DFT results

[DFT (PBE)] Fe7Co4Ni3 (P4/mmm), -1% uniaxial strain along [001]: DOS within ~0.4 eV of E_F = 0.947 states/eV per atom, spin polarization near the Fermi level = -63.39 %, maximum site-projected spin moment = 2.783 μ_B, E(ε) − E(0) = 0.172 meV/atom, applied uniaxial stress (σ > 0 for tension) = -0.481 GPa
[HSEsol] ScGa₂AlO₆ (R3, rhombohedral), +3% biaxial strain in the (0001) plane: calculated E_g = 4.67 eV
[HSE06 hybrid DFT] Cs₂ZrCl₃Br₃ (R3m, rhombohedral), at 3 GPa: calculated minimum vertical band gap = 3.841 eV
[DFT (PBE)] cubic BaTiO3 (Pm-3m), +0.75% biaxial strain in the (110) plane: calculated minimum vertical band gap = 1.814 eV; vs measured: unstrained BaTiO3 (Pm-3m): band gap = 3.41 eV (thermal gap from high-temperature equilibrium conductivity (above 600 C), conductivity minimum vs PO2)
[DFT (PBEsol)] hafnia (P3₂21, trigonal): ΔE_f = -3.28 eV/atom; vs measured: HfO2 (phase not stated): formation enthalpy = -1094 kJ/mol, or -3.78 eV/atom
[DFT (PBE)] Sc₃InN₄ (C2/m, monoclinic), -3% biaxial strain in the (001) plane, other dimensions held: calculated E_g = 0.92 eV
[SevenNet-l3i5 (machine-learned potential)] CaMnSe3 (I4/m), +0.75% biaxial strain in the (110) plane (remark: not the ground state; doubtful: it relaxed to a cell whose proportions differ from the given one's by over 8%): E(ε) − E(0) = 0.782 meV/atom, half-trace of the in-plane stress tensor (compression negative) = 0.728 GPa
[DFT-LDA] CdHgSe₂ (P4̄m2, tetragonal), on the lattice of ZnHgSe2 (remark: without LO-TO splitting): top zone-centre optical mode = 232 1/cm